Computed values

Formula; Symmetry; Method; Result
HfNb2N; P4/nmm; r2SCAN meta-GGA; "density 10.41 g cm⁻³; average nearest-neighbor distance 2.327 Å; cell parameter a 3.277 Å; c-axis length 11.24 Å; average distance from the Nb site to its first coordination shell 2.753 Å"
Ca4H3F5; P-43m; r2SCAN meta-GGA; "density 2.664 g cm⁻³; average nearest-neighbor distance 2.355 Å; cell parameter a 5.440 Å; average distance from F to its 4 nearest neighbors 2.355 Å; average distance from H to its 4 nearest neighbors 2.356 Å"